DFT results

PBEsol predicts that intergranular diffusion of rhenium along the Σ3(111)[1-10] symmetrical tilt boundary of bcc molybdenum (remark: the same calculation in r2SCAN missed its lab check) has a ΔE for moving the solute from its most stable bulk Mo site to the segregation site (negative = downhill) of -0.45 eV.